Ta3NbMoS10 in R3m by HSE06+D3(BJ) -> density of states N(E) averaged over approximately E_F ± 0.4 eV 0.448 states/eV per atom
strontium stannate in Imma, no. 74 by DFT-r2SCAN -> lattice parameter along the a axis 5.727 angstrom, lattice parameter b 8.065 angstrom, length of lattice vector c 5.774 angstrom
Al2C3NO2Ti8 in Cm, no. 8 by MACE-MPA-0 (machine-learned potential) -> polycrystalline transverse sound velocity 4.383 km/s, θ_D from elastic constants 637.1 K
CdHg4S5 in Cm, (010) surface, 4.2 Å film by HSEsol -> calculated energy gap 2.19 eV
2H-molybdenum diselenide by DFT-HSE06 -> calculated width of the largest electronic gap close to E_F 1.405 eV, calculated HOMO-LUMO energy gap ΔE_HL 1.405 eV [measured: band gap 1.1 eV (2H, bulk, indirect)]
Ge2Bi2S5 in P-3m1, sheet, 1 layer by DFT-HSE06 -> EA 5.03 eV
C3Mo2Zr2 in R3m, no. 160 by DFT-HSE06 -> density of states N(E) averaged over approximately E_F ± 0.2 eV 0.510 states/eV per atom
Al3MnSi2Zr3 in P-62m, no. 189, (10-10) surface plane, 11.4 Å thick by DFT-HSE06 (remark: doubtful: it includes the strain energy of another functional's geometry) -> γ_surf 1.72 J m-2
Ag4Al3Cu in P2/m, no. 10, neutral silver vacancy (next to 4 Ag, 4 Al and 4 Cu), 32-atom host supercell by r2SCAN+D3(BJ)+SOC -> density of states N(E) averaged over approximately E_F ± 0.4 eV 0.254 states/eV per atom
AlCaGa3 in I4mm, no. 107, neutral antisite gallium on the aluminum sublattice, 25-atom host supercell by DFT-HSE06 -> density of states N(E) averaged over approximately E_F ± 0.4 eV 0.186 states/eV per atom
CaMnOS in Cmc2_1, no. 36 by HISS (remark: not the ground state) -> calculated energy gap 3.49 eV
In2LaPd4 in I4/mmm, no. 139, (101) surface plane, 13.1 Å thick by OFR2 -> density of states N(E) averaged over approximately E_F ± 0.2 eV 0.485 states/eV per atom